Simulation summary

Q: What does r2SCAN+SOC give for MgPdPt2O6 (space group Cmmm)?
A: The hole-band spin splitting is 0.00 meV, the spin-splitting parameter α of the valence band is 0.00 eV Å, the conduction-electron spin splitting is 0.00 meV and the linear spin-splitting coefficient of the conduction band is 0.00 eV Å.